r2SCAN predicts that sinoite (Si$_2$N$_2$O) (-1% biaxial strain in the (100) plane) has an energy difference ΔE with respect to the unstrained lattice of 2.380 meV atom⁻¹ and an avg. in-plane stress (+ = tension) of -2.977 GPa.

PET-OMat-S (machine-learned potential) predicts that Rb$_4$NCl in C2/m (-1.2% biaxial strain in the (001) plane) (remark: doubtful: it relaxed to a cell whose proportions differ from the given one's by over 8%) has an energy difference ΔE with respect to the unstrained lattice of 0.271 meV atom⁻¹ and an avg. in-plane stress (+ = tension) of -0.065 GPa.

PBEsol predicts that HfZr$_2$TiO$_8$ in I$\bar{4}$2m (-3% biaxial strain in the (110) plane, other dimensions held) has an energy difference ΔE with respect to the unstrained lattice of 26.23 meV atom⁻¹ and an avg. in-plane stress (+ = tension) of -13.92 GPa.

PET-OMAD-S (machine-learned potential) predicts that InAlPAs in P3m1 (-2.4% biaxial strain in the (0001) plane) has an energy difference ΔE with respect to the unstrained lattice of 12.33 meV atom⁻¹ and an avg. in-plane stress (+ = tension) of -3.484 GPa.

PBEsol gives Mg$_4$TeO$_7$ in F$\bar{4}$3m (-1.2% biaxial strain in the (001) plane) an energy difference ΔE with respect to the unstrained lattice of 1.136 meV atom⁻¹ and an avg. in-plane stress (+ = tension) of -1.090 GPa.

PET-OMat-S (machine-learned potential) predicts that CaCdC$_2$O$_6$ in R$\bar{3}$ (+1.5% biaxial strain in the (10-10) plane) has an energy difference ΔE with respect to the unstrained lattice of 1.949 meV atom⁻¹ and an avg. in-plane stress (+ = tension) of 1.684 GPa.

SevenNet-l3i5 (machine-learned potential) predicts that Cr$_2$HfZrN$_4$ in Cmmm (-1.5% biaxial strain in the (001) plane) has an energy difference ΔE with respect to the unstrained lattice of 5.688 meV atom⁻¹ and an avg. in-plane stress (+ = tension) of -5.736 GPa.

MACE-MPA-0 (machine-learned potential) gives PdIn in Pm$\bar{3}$m (-3% uniaxial strain along [110], other dimensions held) an energy difference ΔE with respect to the unstrained lattice of 8.560 meV atom⁻¹ and a uniaxial stress σ (positive in tension) of -5.447 GPa.

MACE-MPA-0 (machine-learned potential) gives NbW$_3$CN$_3$ in Cm (-1.5% biaxial strain in the (001) plane) an energy difference ΔE with respect to the unstrained lattice of 10.21 meV atom⁻¹ and an avg. in-plane stress (+ = tension) of -10.80 GPa.

EAM (force field) gives Fe3PtNi8 in Pmmm (+3% biaxial strain in the (100) plane, other dimensions held) an energy difference ΔE with respect to the unstrained lattice of 20.38 meV atom⁻¹ and an avg. in-plane stress (+ = tension) of 8.834 GPa.

GFN1-xTB (tight binding) gives wurtzite InN in P63mc (+1.5% uniaxial strain along [1-100], other dimensions held) an energy difference ΔE with respect to the unstrained lattice of 1.425 meV atom⁻¹ and a uniaxial stress σ (positive in tension) of 1.724 GPa.

PET-OMat-S (machine-learned potential) gives RuCoAl2 in Fm-3m (-1.6% uniaxial strain along [111]) an energy difference ΔE with respect to the unstrained lattice of 3.154 meV atom⁻¹ and a uniaxial stress σ (positive in tension) of -5.101 GPa.